{"compound": "Ca₂CuSn", "space_group": "P4/mmm", "method": "r2SCAN", "Fermi-level DOS projected onto Ca 3d orbitals (per eV per Ca atom)": 0.40, "Fermi-level DOS projected onto Cu 3d orbitals (per eV per Cu atom)": 0.041, "Fermi-level DOS projected onto Sn 5s orbitals (per eV per Sn atom)": 0.040, "Fermi-level DOS projected onto Sn 5p orbitals (per eV per Sn atom)": 0.38}
{"compound": "TiV₄Fe", "space_group": "C2/m", "method": "r2SCAN", "Fermi-level DOS projected onto Ti 3d orbitals (per eV per Ti atom)": 0.45, "Fermi-level DOS projected onto V 3d orbitals (per eV per V atom)": 0.72, "Fermi-level DOS projected onto Fe 3d orbitals (per eV per Fe atom)": 0.35}
{"compound": "PdAu₂Bi₂", "space_group": "C2/m", "method": "r2SCAN", "Fermi-level DOS projected onto Pd 4d orbitals (per eV per Pd atom)": 0.29, "Fermi-level DOS projected onto Au 5d orbitals (per eV per Au atom)": 0.10, "Fermi-level DOS projected onto Bi 6s orbitals (per eV per Bi atom)": 0.034, "Fermi-level DOS projected onto Bi 6p orbitals (per eV per Bi atom)": 0.63}
{"compound": "Ag₃In", "space_group": "I4/mmm", "method": "r2SCAN", "Fermi-level DOS projected onto Ag 4d orbitals (per eV per Ag atom)": 0.044, "Fermi-level DOS projected onto In 5s orbitals (per eV per In atom)": 0.086, "Fermi-level DOS projected onto In 5p orbitals (per eV per In atom)": 0.54}
{"compound": "Ti₃As₂", "space_group": "Pnma", "method": "r2SCAN", "Fermi-level DOS projected onto Ti 3d orbitals (per eV per Ti atom)": 0.73, "Fermi-level DOS projected onto As 4s orbitals (per eV per As atom)": 0.006, "Fermi-level DOS projected onto As 4p orbitals (per eV per As atom)": 0.051}
{"compound": "TiNbMoAl", "space_group": "F-43m", "method": "r2SCAN", "Fermi-level DOS projected onto Ti 3d orbitals (per eV per Ti atom)": 0.12, "Fermi-level DOS projected onto Nb 4d orbitals (per eV per Nb atom)": 0.28, "Fermi-level DOS projected onto Mo 4d orbitals (per eV per Mo atom)": 0.067, "Fermi-level DOS projected onto Al 3p orbitals (per eV per Al atom)": 0.026}
{"compound": "Ca₆Sb₃O₂", "space_group": "I4/mmm", "method": "r2SCAN+rVV10", "Fermi-level DOS projected onto Ca 3d orbitals (per eV per Ca atom)": 0.14, "Fermi-level DOS projected onto Sb 5s orbitals (per eV per Sb atom)": 0.003, "Fermi-level DOS projected onto Sb 5p orbitals (per eV per Sb atom)": 1.19, "Fermi-level DOS projected onto O 2p orbitals (per eV per O atom)": 0.072}
{"compound": "Ba3Mg", "space_group": "Cmcm", "method": "r2SCAN", "Fermi-level DOS projected onto Ba 5d orbitals (per eV per Ba atom)": 0.89}